First-principles data

## Ca(HSeO4)2·H2O (P21/c)
r²SCAN results
non-SOC r2SCAN band gap: 4.47 eV

## C3H8N2O (P21/c)
r²SCAN results
non-SOC r2SCAN band gap: 5.52 eV

## CaGeSe2 (Pm)
r²SCAN results
non-SOC r2SCAN band gap: 0.96 eV

## NaYGeO4 (Pnma)
r²SCAN results
non-SOC r2SCAN band gap: 4.42 eV

## MgC2O4·2H2O (Fddd)
r²SCAN results
non-SOC r2SCAN band gap: 4.27 eV

## RbK2AuO2 (Pnnm)
r²SCAN results
non-SOC r2SCAN band gap: 2.31 eV

## boron diselenide (P21/c)
r²SCAN results
non-SOC r2SCAN band gap: 1.96 eV

## MgGa2Te3Se (P1)
r²SCAN results
non-SOC r2SCAN band gap: 1.94 eV

## LiGaSiF6 (P312)
r²SCAN results
non-SOC r2SCAN band gap: 5.05 eV

## Na2TlBiBr6 (R3)
r²SCAN results
non-SOC r2SCAN band gap: 3.30 eV

## AuIrS2 (R-3m)
r²SCAN results
non-SOC r2SCAN band gap: 1.30 eV

## NaLi5F6 (C2/m)
r²SCAN results
non-SOC r2SCAN band gap: 9.40 eV